DFT results

At the r2SCAN+U level, rhombohedral FeInF$_{6}$ [R$\bar{3}$] (at a temperature of 600 K) shows a 3rd-order/2nd-order force ratio in percent for thermal displacements with classical statistics of 29, a four-phonon scattering as a percentage of all scattering of heat-carrying phonons of 23 and a 100 × κ$_{C}$/(κ$_{P}$ + κ$_{C}$) of 19.
According to r2SCAN+rVV10, NbCl4 [C2/m] (at 300 K) has a 3rd-order/2nd-order force ratio in percent for thermal displacements with classical statistics of 17, a four-phonon scattering as a percentage of all scattering of heat-carrying phonons of 20 and a 100 × κ$_{C}$/(κ$_{P}$ + κ$_{C}$) of 6.
At the DFT (r2SCAN) level, cubic La$_{2}$Pt$_{2}$O$_{7}$ [Fd$\bar{3}$m] (at a temperature of 600 K) shows a 3rd-order/2nd-order force ratio in percent for thermal displacements with classical statistics of 19, a four-phonon scattering as a percentage of all scattering of heat-carrying phonons of 10 and a 100 × κ$_{C}$/(κ$_{P}$ + κ$_{C}$) of 9.
According to DFT (r2SCAN), half-Heusler DyPdBi (at a temperature of 600 K) has a 3rd-order/2nd-order force ratio in percent for thermal displacements with classical statistics of 24, a four-phonon scattering as a percentage of all scattering of heat-carrying phonons of 13 and a 100 × κ$_{C}$/(κ$_{P}$ + κ$_{C}$) of 2.
At the DFT (r2SCAN) level, pyrite-type platinum diphosphide [Pa$\bar{3}$] (at a temperature of 600 K) shows a 3rd-order/2nd-order force ratio in percent for thermal displacements with classical statistics of 14, a four-phonon scattering as a percentage of all scattering of heat-carrying phonons of 7 and a 100 × κ$_{C}$/(κ$_{P}$ + κ$_{C}$) of 1.
At the DFT (r2SCAN) level, luzonite-type InGa3P4 [P-43m] (at 300 K) shows a 3rd-order/2nd-order force ratio in percent for thermal displacements with classical statistics of 16, a four-phonon scattering as a percentage of all scattering of heat-carrying phonons of 19 and a 100 × κ$_{C}$/(κ$_{P}$ + κ$_{C}$) of 0.00.
According to DFT (r2SCAN), orthorhombic sodium tantalate [Pnma] (at a temperature of 600 K) has a 3rd-order/2nd-order force ratio in percent for thermal displacements with classical statistics of 20, a four-phonon scattering as a percentage of all scattering of heat-carrying phonons of 23 and a 100 × κ$_{C}$/(κ$_{P}$ + κ$_{C}$) of 37.
At the DFT (r2SCAN) level, orthorhombic Ba2SiO4 [Pnma] (at 300 K) shows a 3rd-order/2nd-order force ratio in percent for thermal displacements with classical statistics of 16, a four-phonon scattering as a percentage of all scattering of heat-carrying phonons of 20 and a 100 × κ$_{C}$/(κ$_{P}$ + κ$_{C}$) of 28.
At the r2SCAN+rVV10 level, monoclinic CaSc$_{2}$Se$_{4}$ [P2/m] (at a temperature of 300 K) shows a 3rd-order/2nd-order force ratio in percent for thermal displacements with classical statistics of 18, a four-phonon scattering as a percentage of all scattering of heat-carrying phonons of 5 and a 100 × κ$_{C}$/(κ$_{P}$ + κ$_{C}$) of 3.
At the r2SCAN+rVV10 level, GeSiAsP [P3m1] (at 600 K) shows a 3rd-order/2nd-order force ratio in percent for thermal displacements with classical statistics of 21, a four-phonon scattering as a percentage of all scattering of heat-carrying phonons of 15 and a 100 × κ$_{C}$/(κ$_{P}$ + κ$_{C}$) of 0.00.
At the r2SCAN+U level, monoclinic RbMnF$_{4}$ [P2$_{1}$/c] (at a temperature of 300 K) shows a 3rd-order/2nd-order force ratio in percent for thermal displacements with classical statistics of 21, a four-phonon scattering as a percentage of all scattering of heat-carrying phonons of 24 and a 100 × κ$_{C}$/(κ$_{P}$ + κ$_{C}$) of 36.
At the DFT (r2SCAN) level, Fe2VAl [Fm-3m] (at 300 K) shows a 3rd-order/2nd-order force ratio in percent for thermal displacements with classical statistics of 9, a four-phonon scattering as a percentage of all scattering of heat-carrying phonons of 6 and a 100 × κ$_{C}$/(κ$_{P}$ + κ$_{C}$) of 0.00.
According to r2SCAN+rVV10, orthorhombic EuIBr [Pnma] (at a temperature of 300 K) has a 3rd-order/2nd-order force ratio in percent for thermal displacements with classical statistics of 20, a four-phonon scattering as a percentage of all scattering of heat-carrying phonons of 12 and a 100 × κ$_{C}$/(κ$_{P}$ + κ$_{C}$) of 15.
At the DFT (r2SCAN) level, orthorhombic calcium scandate [Pnma] (at a temperature of 300 K) shows a 3rd-order/2nd-order force ratio in percent for thermal displacements with classical statistics of 13, a four-phonon scattering as a percentage of all scattering of heat-carrying phonons of 9 and a 100 × κ$_{C}$/(κ$_{P}$ + κ$_{C}$) of 10.
According to DFT (r2SCAN), monoclinic SrWN$_{3}$ [C2/m] (at a temperature of 600 K) has a 3rd-order/2nd-order force ratio in percent for thermal displacements with classical statistics of 20, a four-phonon scattering as a percentage of all scattering of heat-carrying phonons of 9 and a 100 × κ$_{C}$/(κ$_{P}$ + κ$_{C}$) of 8.
According to DFT (r2SCAN), triclinic sodium orthosilicate [P$\bar{1}$] (at a temperature of 300 K) has a 3rd-order/2nd-order force ratio in percent for thermal displacements with classical statistics of 17, a four-phonon scattering as a percentage of all scattering of heat-carrying phonons of 12 and a 100 × κ$_{C}$/(κ$_{P}$ + κ$_{C}$) of 20.
At the DFT (r2SCAN) level, BeAl2SiN4 [I-42m] (at 300 K) shows a 3rd-order/2nd-order force ratio in percent for thermal displacements with classical statistics of 11, a four-phonon scattering as a percentage of all scattering of heat-carrying phonons of 2 and a 100 × κ$_{C}$/(κ$_{P}$ + κ$_{C}$) of 0.00.
According to DFT (r2SCAN), R-niobium pentoxide (at a temperature of 600 K) has a 3rd-order/2nd-order force ratio in percent for thermal displacements with classical statistics of 20, a four-phonon scattering as a percentage of all scattering of heat-carrying phonons of 16 and a 100 × κ$_{C}$/(κ$_{P}$ + κ$_{C}$) of 13.
At the r2SCAN+rVV10 level, monoclinic K$_{2}$Sb$_{4}$S$_{7}$ [C2/c] (at a temperature of 300 K) shows a 3rd-order/2nd-order force ratio in percent for thermal displacements with classical statistics of 20, a four-phonon scattering as a percentage of all scattering of heat-carrying phonons of 13 and a 100 × κ$_{C}$/(κ$_{P}$ + κ$_{C}$) of 35.
According to DFT (r2SCAN), tetragonal B$_{2}$AsP [P$\bar{4}$m2] (at a temperature of 300 K) has a 3rd-order/2nd-order force ratio in percent for thermal displacements with classical statistics of 10, a four-phonon scattering as a percentage of all scattering of heat-carrying phonons of 4 and a 100 × κ$_{C}$/(κ$_{P}$ + κ$_{C}$) of 0.00.
At the DFT (r2SCAN) level, tetragonal ZnIrTaO$_{6}$ [P4$_{2}$nm] (at a temperature of 600 K) shows a 3rd-order/2nd-order force ratio in percent for thermal displacements with classical statistics of 21, a four-phonon scattering as a percentage of all scattering of heat-carrying phonons of 13 and a 100 × κ$_{C}$/(κ$_{P}$ + κ$_{C}$) of 23.
According to DFT (r2SCAN), rhombohedral terbium aluminum borate [R32] (at a temperature of 300 K) has a 3rd-order/2nd-order force ratio in percent for thermal displacements with classical statistics of 12, a four-phonon scattering as a percentage of all scattering of heat-carrying phonons of 8 and a 100 × κ$_{C}$/(κ$_{P}$ + κ$_{C}$) of 6.
According to r2SCAN+U, orthorhombic CaMnSnO$_{4}$ [Imma] (at a temperature of 300 K) has a 3rd-order/2nd-order force ratio in percent for thermal displacements with classical statistics of 16, a four-phonon scattering as a percentage of all scattering of heat-carrying phonons of 5 and a 100 × κ$_{C}$/(κ$_{P}$ + κ$_{C}$) of 7.
At the r2SCAN+U level, orthorhombic Ba$_{2}$Sr$_{2}$Fe$_{4}$O$_{11}$ [Cmmm] (at a temperature of 600 K) shows a 3rd-order/2nd-order force ratio in percent for thermal displacements with classical statistics of 24, a four-phonon scattering as a percentage of all scattering of heat-carrying phonons of 12 and a 100 × κ$_{C}$/(κ$_{P}$ + κ$_{C}$) of 34.